Ti₄GeN₂S in P6̄m2
functional: DFT (r2SCAN)
electric field gradient Vzz at Ge: -19.3 ×10²¹ V/m²
asymmetry parameter of the electric field gradient at Ge: 0.00
Ge quadrupolar coupling constant CQ (absolute value): 91.4 MHz
highest zero-field quadrupole resonance frequency of the Ge nuclei: 15.2 MHz
electric field gradient Vzz at N: 0.00 ×10²¹ V/m²
electric field gradient Vzz at S: 3.27 ×10²¹ V/m²

VPd₃Cu₂ in P4/mmm
functional: DFT (r2SCAN)
electric field gradient Vzz at V: 2.90 ×10²¹ V/m²
asymmetry parameter of the electric field gradient at V: 0.30
V quadrupolar coupling constant CQ (absolute value): 3.65 MHz
highest zero-field quadrupole resonance frequency of the V nuclei: 0.775 MHz
electric field gradient Vzz at Cu: -0.61 ×10²¹ V/m²
asymmetry parameter of the electric field gradient at Cu: 0.80

Rb2NiRh3F12 in R-3m
functional: r2SCAN+U
electric field gradient Vzz at Rb: 0.07 ×10²¹ V/m²
asymmetry parameter of the electric field gradient at Rb: 0.00
Rb quadrupolar coupling constant CQ (absolute value): 0.211 MHz
highest zero-field quadrupole resonance frequency of the Rb nuclei: 0.105 MHz
electric field gradient Vzz at Ni: 0.70 ×10²¹ V/m²
asymmetry parameter of the electric field gradient at Ni: 0.00

RhPtGa in Pnma
functional: DFT (r2SCAN)
electric field gradient Vzz at Rh: -2.63 ×10²¹ V/m²
asymmetry parameter of the electric field gradient at Rh: 0.20
electric field gradient Vzz at Ga: 5.69 ×10²¹ V/m²
asymmetry parameter of the electric field gradient at Ga: 0.10
Ga quadrupolar coupling constant CQ (absolute value): 23.5 MHz
highest zero-field quadrupole resonance frequency of the Ga nuclei: 11.8 MHz